Pbcn-phase HfO2 with Ho substituting 6.25% of the cations, compensated by O vacancies at 1.56% of O sites, stress-free, one quasi-random Hf30Ho2O63 cell | r2SCAN+rVV10 | effective coordination number around Ho: 5.4 | mean interatomic distance from Ho to its bonded neighbors: 2.228 Å | effective coordination number around Hf: 5.7 | mean interatomic distance from Hf to its bonded neighbors: 2.078 Å | effective coordination number around O: 2.9 | mean interatomic distance from O to its bonded neighbors: 2.084 Å
Ho-substituted Pbca Hf0.5Zr0.5O2 (antipolar orthorhombic), Ho/(all cations) = 12.5%, compensating O vacancy site fraction = 3.12%, stress-free, one quasi-random Hf14Zr14Ho4O62 cell | r2SCAN+rVV10 | effective coordination number around Ho: 6.7 | mean interatomic distance from Ho to its bonded neighbors: 2.285 Å | effective coordination number around Hf: 6.6 | mean interatomic distance from Hf to its bonded neighbors: 2.125 Å | effective coordination number around Zr: 6.6 | mean interatomic distance from Zr to its bonded neighbors: 2.142 Å